LAK predicts that Mg substituting for Bi in a sheet of BiSbSe3 (1 in 4) (remark: doubtful: it includes the strain energy of another functional's geometry) has a substitution energy E_sub of -1.30 eV.

GGA-PBEsol predicts that S substituting for Cl in HCdOCl in P63mc (1 in 8) (remark: doubtful: it includes the strain energy of another functional's geometry) has a substitution energy E_sub of 2.70 eV.

optB86b-vdW predicts that a S atom occupying a N lattice site (next to 3 Al and 3 Sc) in ordered Sc0.5Al0.5N in C2/m (1 in 24) (remark: doubtful: it includes the strain energy of another functional's geometry) has a substitution energy E_sub of 2.27 eV.

LDA gives a Ge atom occupying a Bi lattice site (site 2 of 2) in Ga4Bi3Sb in I4mm (1 in 12) (remark: doubtful: it includes the strain energy of another functional's geometry) a substitution energy E_sub of 0.36 eV.

MACE-MPA-0+D3(BJ) (machine-learned potential) predicts that a S atom occupying a N lattice site (site 2 of 4) in ordered Ge1.5Si1.5N4 in C2 (1 in 16) has a substitution energy E_sub of 2.19 eV.

GGA-PBE predicts that Sn substituting for Ga (site 3 of 4) in Ga4PAs3 in P3m1 (1 in 16) (remark: doubtful) has a substitution energy E_sub of 1.25 eV.

r²SCAN predicts that a vanadium atom occupying a Nb lattice site in TaNb2Co3 in P4/mmm (1 in 8) has a substitution energy E_sub of 0.05 eV.

PBE+D3(BJ) predicts that a Cl atom occupying a Se lattice site (next to 3 Mo) in ordered W0.5Mo0.5Se2 in P-6m2 (under -1.6% of biaxial strain in the (0001) plane, 1 in 16) has a substitution energy E_sub of 0.70 eV.

PET-OMat-S (machine-learned potential) gives a B atom occupying a C lattice site (site 1 of 2) in TaC in P6_3mc (1 in 16) a substitution energy E_sub of 1.14 eV.

PET-OMat-S (machine-learned potential) predicts that Fe substituting for Sn in SnPtSe4 in P-3m1 (1 in 4) (remark: doubtful: it includes the strain energy of another functional's geometry) has a substitution energy E_sub of 0.39 eV.

PET-OMAD-S (machine-learned potential) predicts that a Ca atom occupying a Sc lattice site in half-Heusler ScPtSb (1 in 16) has a substitution energy E_sub of 0.75 eV.

LDA predicts that a Hg atom occupying a Ga lattice site (site 2 of 4) in ordered GaTe0.25Se0.75 in P3m1 (1 in 16) (remark: doubtful: it includes the strain energy of another functional's geometry) has a substitution energy E_sub of 0.90 eV.

PET-OMat-S (machine-learned potential) predicts that a Cl atom occupying a Se lattice site in beta-InSe (1 in 16) (remark: doubtful: it includes the strain energy of another functional's geometry) has a substitution energy E_sub of -0.11 eV.

PBE+D3(BJ) predicts that a P atom occupying a Te lattice site in Sb2Se2Te in R-3m (1 in 7) has a substitution energy E_sub of 0.95 eV.

PET-OMAD-S (machine-learned potential) predicts that a Si atom occupying an As lattice site (site 2 of 6) in In2GaAs3 in P3m1 (1 in 18) has a substitution energy E_sub of 1.30 eV.

PBEsol+D3(BJ) predicts that a Si atom occupying a P lattice site (next to 4 Ga) in Ga5AlP6 in C222 (1 in 12) (remark: doubtful: it includes the strain energy of another functional's geometry) has a substitution energy E_sub of 1.72 eV.

GGA-PBE gives an In atom occupying a Zn lattice site in ordered Mg0.75Zn0.25O in Pm-3m (1 in 4) (remark: doubtful) a substitution energy E_sub of 2.16 eV.

PW91 gives P substituting for Si (next to 3 Ge and 1 Si) in Ge7Si3 in Cm (1 in 9) (remark: doubtful: it includes the strain energy of another functional's geometry) a substitution energy E_sub of 0.50 eV.

GGA-PBEsol predicts that a La atom occupying a Ba lattice site (site 3 of 3) in 6H-Ba4Ta2O9 in P6_3/m (1 in 8) (remark: doubtful) has a substitution energy E_sub of -0.21 eV.

rVV10 gives a Br atom occupying a S lattice site in Hf2ZrS2Se4 in Cm (1 in 6) (remark: doubtful) a substitution energy E_sub of 0.14 eV.

GGA-PBE gives a Cd atom occupying an In lattice site in L21 LuAu2In (1 in 8) a substitution energy E_sub of 0.05 eV.

r2SCAN+SOC predicts that a Na atom occupying a Zr lattice site (site 2 of 2) in Zr3Ta2C5 in C2/m (1 in 9) (remark: doubtful: it includes the strain energy of another functional's geometry) has a substitution energy E_sub of 4.49 eV.

PET-OMat-S (machine-learned potential) predicts that a Sb atom occupying a Pb lattice site in β-PbO (1 in 16) (remark: doubtful: it includes the strain energy of another functional's geometry) has a substitution energy E_sub of 0.09 eV.

MACE-MPA-0 (machine-learned potential) gives Te substituting for As (site 1 of 6) in Ga7AlAs8 in Pm (1 in 16) a substitution energy E_sub of 0.14 eV.